First-principles data

gas-phase dissociation SiH2(OMe) → SiH(OMe) + H | PBE0-D3(BJ)//ωB97X-D3(BJ) (remark: not checked against measurements) | bond dissociation energy at 0 K: 2.39 eV
tungsten trioxide (WO3) (P21/c, monoclinic), Ge replacing W | DD-RSH-CAM | d_min(Ge–O), q = +3: 1.69 Å | off-centre displacement of the Ge atom at charge +3: 0.90 Å | d_min(Ge–O), q = +2: 1.72 Å | off-centre displacement of the Ge atom at charge +2: 0.72 Å | d_min(Ge–O), q = -1: 1.83 Å | off-centre displacement of the Ge atom at charge -1: 0.28 Å
gaseous Ni(CO)2(NMe3), name: dicarbonyl(trimethylamine)nickel | B2GP-PLYP-D3(BJ)//ωB97X-D3(BJ) (remark: not checked against measurements; the double hybrid and the other functionals disagree; spin-contaminated; more diffuse functions might bind the anion more; the ion is at best metastable) | E(neutral) − E(anion) at the anion's equilibrium geometry: -1.90 eV
bare Rh(111), Cl atom (bonded to 3 Rh of the surface) of reacted SiMe2Cl2 (split into C2H6ClSi (on Rh) and Cl (on Rh)), coverage 1.01 per nm² | r2SCAN ΔSCF on r2SCAN+rVV10 geometries (remark: not checked against measurements; other products may be lower) | core-level Cl 2p3/2 binding-energy shift (relative to Cl bonded to Si in gaseous SiMe2Cl2, after adding the adsorbate-free surface's work function): -2.04 eV | initial-state part of the Cl 2p3/2 shift (relative to Cl bonded to Si in gaseous SiMe2Cl2, after adding the adsorbate-free surface's work function): 1.51 eV | final-state (screening) part of the Cl 2p3/2 shift (relative to Cl bonded to Si in gaseous SiMe2Cl2, after adding the adsorbate-free surface's work function): -3.55 eV
isolated neutral Cs–La diatomic system, lowest state found, positive when the dipole vector (− to +) points toward La | scalar-relativistic r2SCAN | dipole moment μ at an interatomic distance of 0.8 Å: -0.13 D | dipole moment μ at an interatomic distance of 0.9 Å: 0.47 D | dipole moment μ at an interatomic distance of 1 Å: 0.86 D | dipole moment μ at an interatomic distance of 1.1 Å: 0.77 D | dipole moment μ at an interatomic distance of 1.2 Å: 0.98 D | dipole moment μ at an interatomic distance of 1.3 Å: 0.13 D
6-atom In nucleus on a W(110) substrate, before reaction with the surface | r2SCAN+rVV10 (remark: this method missed its lab check; a larger cell may hold a lower, longer shape) | energy of the heaped or upright form less the flat-lying form: 1.21 eV
Si-doped tetragonal ZrO2 (P42/nmc) with 6.25% of the cation sites substituted, film constrained in plane to the (001) net of the polar phase, biaxially strained by -2%, own lowest-energy orientation, alloy modeled by one Zr30Si2O64 SQS | r2SCAN+rVV10 | average Bader charge per Si atom: 3.31 e | average Bader charge per Zr atom: 2.69 e | average Bader charge per O atom: -1.37 e
a-In-Zn-O (cation ratio In:Zn = 1:3), O atom (bonded to 1 In and 3 Zn; 3.62 Å from the defect) at an O vacancy holding two H (charge +2; as one H on metal and a hydroxyl; the missing O was bonded to 1 In and 3 Zn; nearest metals Zn at 1.9 Å, Zn at 1.9 Å, In at 2.4 Å, Zn at 2.5 Å and Zn at 3.0 Å) | HSE06 on r2SCAN geometries (remark: such values missed their lab check; a learned potential made the glass) | ¹⁷O quadrupolar coupling constant C_Q: -1.08 MHz
formation of [Au(C2H4NO2)(H2O)] from [Au(H2O)2]⁺ and C2H4NO2⁻ in aqueous solution with loss of H2O, ligand, in any protonation state: glycinate | ωB97M-V/SMD//B3LYP-D4 with 12 explicit outer waters plus a DLPNO-CCSD(T) correction found without them (remark: the same calculation in ωB97M-V/SMD missed its lab check; the method's mean absolute error on like measurements is 2.3 log units) | lg K for complex formation at 25 °C: 12.4
gaseous TeF5⁻, singlet, anion of: tellurium pentafluoride | ωB97X-D3(BJ) | shortest center-to-ligand Te-F distance: 1.874 Å | center-to-ligand d_max(Te–F): 1.969 Å | minimum F-Te-F angle: 82 deg | maximum bond angle θ(F-Te-F): 165 deg
N_O point defect close to the interface of amorphous Al2O3 on amorphous InGaZnO4, d_int = 2.7 Å (in a-InGaZnO4, from interface #2) | TASK (remark: one site in one model; a metastable level in HSE06; includes a wider rearrangement of the stack; the same calculation in HSE06 missed its lab check) | E_t − E_v (+2/+1), a-InGaZnO4: 1.33 eV | E_t − E_v (+1/0), a-InGaZnO4: 1.13 eV
amorphous oxide with a metal composition of In:Ga:Zn = 4:2:3, O atom (bonded to 2 In and 1 Ga at 1.92 to 2.14 Å), pristine, quenched model 2 | r2SCAN (remark: such values missed their lab check; a learned potential made the glass) | ¹⁷O quadrupolar coupling constant C_Q: 6.43 MHz | asymmetry η_Q of the quadrupole coupling tensor: 0.55
reaction of MoO2F2 with HCl to form MoO2ClF and HF in the gas phase | r2SCAN-D4//ωB97X-D3(BJ) (remark: the same calculation in ωB97M-V missed its lab check on activation energies) | enthalpy barrier at 298 K with respect to the free reactants on the singlet potential energy surface: 24.3 kJ/mol
the D023 Al3Zr(114) / 7 atomic planes of Ta-terminated rock-salt TaN(111) / D023 Al3Zr(114) junction, listed from the bottom up, matched at 1:7:1 surface cells, strained by up to 3.5%, each crystal's close-packed rows turned from the last one's by 26° then 26°, the two leads aligned | LAK + Landauer transport (remark: the same calculation in r2SCAN missed its lab check on sharp joins of pure metals; an idealized interface) | RA: 3.69 fΩ m² | average probability of electron reflection: 58.9 % | areal Landauer conductance: 0.1596 ×10¹⁵ S/m²
gas-phase dissociation BF3(thf)⁺ (in loosely held pieces) → BF2(thf) + F⁺, thf: tetrahydrofuran | ωB97M-V//ωB97X-D3(BJ) (remark: not checked against measurements) | dissociation energy (T = 0 K): 15.17 eV
the reaction Pt(PF3)2* → Pt(PF3)* + PF3* on Si-terminated PtSi(011) (axes b < a < c) | r2SCAN+rVV10//rev-vdW-DF2 (remark: this method puts whole depositions too far uphill) | ΔE_rxn (species adsorbed separately): 0.73 eV
nickel monoaluminide (NiAl) (Pm-3m, cubic), Fe diffusing by the vacancy mechanism, substitutional on the Ni site, paired with a Ni vacancy, chemical potentials limited by the elemental phases or spontaneous vacancy formation, competing compounds neglected | PBEsol on r2SCAN geometries (remark: the same calculation in r2SCAN missed its lab check; an upper bound; diffusion in real samples may be far faster) | activation energy of diffusion with equilibrium vacancies, Ni-rich: 4.04 eV | activation energy of diffusion with equilibrium vacancies, Al-rich: 2.92 eV
AlHf (Cmcm, orthorhombic), 0.2 at.% Hf-rich | RPBE + dilute-defect thermodynamics (remark: the same calculation in r2SCAN missed its lab check on diffusion in compounds) | effective activation energy for diffusion via Al interstitials along the b axis at 300 °C (formation + migration): 5.06 eV
β-silicon nitride, H at an interstitial site, charge +1, C3 symmetry, local vibrational mode: the 2nd highest of 3, a bend or wag of H across its bond to N, 2-fold degenerate | PBEsol at r2SCAN's lattice | harmonic frequency ω: 1353 cm-1
bare C54-TiSi2(001), C atom (bonded to 3 H and C; one of 4 alike) of intact adsorbed SiH2(NEt2)2, coverage 0.64 per nm² | r2SCAN ΔSCF on r2SCAN+rVV10 geometries (remark: its lab check passed, but had no case like this; the thin slab distorts; the surface is metastable, as it has a lower form; partly dissociated, with a bond stretched by over 18%) | C 1s core-level binding energy (CLBE, Fermi-level reference, aligned to one measured peak): 285.00 eV
Ca adatom on free-standing N-doped monovacancy graphene, with the 3 atoms around the C vacancy replaced by N, at the saddle point for penetration through the sheet | r2SCAN+rVV10 | E_def(sheet): 7.04 eV
cyclo[CH2CH2CH2CH2CHCH] adsorbate on the Si-terminated (110) surface of Mo3Si | optB88-vdW//rev-vdW-DF2 (remark: the same calculation in rev-vdW-DF2 missed its lab check on binding energies) | ΔG of adsorption at 200 °C and a pressure of 10 Pa, harmonic adsorbate model: 0.51 eV | ΔG of adsorption at 300 °C and a pressure of 10 Pa, harmonic adsorbate model: 0.76 eV | ΔG of adsorption at 400 °C and a pressure of 10 Pa, harmonic adsorbate model: 0.99 eV
gas-phase dissociative electron attachment e⁻ + triazole → C2H2N3 (SMILES C1=NC=N[N]1) + H⁻, parent molecule: 1,2,4-triazole | r2SCAN-D4//ωB97X-D3(BJ) (remark: not checked against measurements) | 0 K thermochemical threshold energy: 3.87 eV
amorphous In-Ga-Zn oxide (In:Ga:Zn = 3:1:2), O atom (bonded to 2 In and 1 Ga; to 3 In and 1 Ga without the defect; 2.89 Å from the defect) at interstitial H (charge +1; as a hydroxyl; nearest metals In at 2.6 Å, In at 2.7 Å, Ga at 2.9 Å, In at 3.0 Å and Ga at 3.1 Å) | r2SCAN (remark: such values missed their lab check; a learned potential made the glass) | ¹⁷O quadrupolar coupling constant C_Q: -4.09 MHz | asymmetry η_Q of the quadrupole coupling tensor: 0.75
gas-phase reaction InH2(tBu) → InH + isobutane | transition-state theory on PBE0-D3(BJ)//ωB97M-V (remark: not checked against measurements) | log10 of the high-pressure-limit rate constant in s⁻¹ at 200 °C: -6.1 | log10 of the high-pressure-limit rate constant in s⁻¹ at 300 °C: -2.6 | log10 of the high-pressure-limit rate constant in s⁻¹ at 400 °C: -0.2
8-formula-unit CaTiO3 perovskite supercell with 3 La substituted for Ca and 3 Al for Ti, single SQS, relaxed to zero stress | LDA (remark: not checked against measurements; the perovskite cell's tilts and polarity may come from its cation order) | relative energy ΔE referenced to 0.625 perovskite CaTiO3 and 0.375 perovskite LaAlO3: 65.3 meV per formula unit
Mn at the Σ7 (111) twist grain boundary in fcc Cu, 0.86 solute atoms/nm² | RPBE (remark: the same calculation in r2SCAN missed its lab check) | energy change on moving the solute from its most stable bulk Cu site to the most stable segregation site (negative if bound): -0.02 eV
amorphous Al2O3 layer between (110)-oriented molybdenum electrodes with an added O coverage of 6.2 nm⁻², IF1 | HSE06 (remark: one small model of the interface; this method failed its lab check) | electron Schottky barrier height at the metal/oxide interface: 1.79 eV
the aqueous oxidation of the Si-Si bond of Si(SiH3)2(OH)-SiH3 (a cluster model of silicon) by HO2⁻, 4 further explicit waters, etchant at 1 mol/L, multistep oxidation | ωB97M-V/SMD//B3LYP-D4 (remark: this method missed its lab check; the change with temperature is unreliable) | effective activation Gibbs energy at 80 °C (maximum rise above the lowest preceding minimum, reactants included): 36.0 kJ/mol | log10 of the pseudo-first-order Eyring rate constant per bond in s⁻¹ at 80 °C and 1 mol/L etchant: 7.5
reaction Rh(MeCp)(chd)(g) → Rh(s) + 33/4 C(s) + 15/4 CH4(g), chd: 1,3-cyclohexadiene | rev-vdW-DF2 (remark: this method missed its lab check, putting depositions too far uphill) | electronic contribution to the reaction energy: -4.95 eV | reaction free energy ΔG(T = 200 °C, p_i = 1 bar for each gas): -6.70 eV | reaction free energy ΔG(T = 300 °C, p_i = 1 bar for each gas): -7.03 eV | reaction free energy ΔG(T = 400 °C, p_i = 1 bar for each gas): -7.34 eV
amorphous SiO2 with 4.1 OH/nm², band of the antisymmetric Si-Cl stretch of Cl bonded to Si (mixed with the skeletal bend at Si bonded to three Cl and O; the lower in wavenumber of 2 such; one mode per cell) at the reacting site after the step O-H* + SiCl4 → O-SiCl3* + HCl, 1.5 nm² surface cell | PBEsol (remark: one small patch, and a learned potential made the glass; the product may have lower forms) | average bond length for the stretching mode: 2.042 Å
an adlayer of atomic Al on Mo(110), 1.12 nm² cell | optB88-vdW//rev-vdW-DF2 (remark: not checked against measurements; lies above a mixture of thinner and denser layers in rev-vdW-DF2) | average formation energy per adsorbate at a coverage of 3.6 nm⁻², relative to bulk Al: -0.79 eV | average formation energy per adsorbate at a coverage of 5.3 nm⁻², relative to bulk Al: -0.82 eV | average formation energy per adsorbate at a coverage of 7.1 nm⁻², relative to bulk Al: -0.84 eV | average formation energy per adsorbate at a coverage of 8.9 nm⁻², relative to bulk Al: -0.87 eV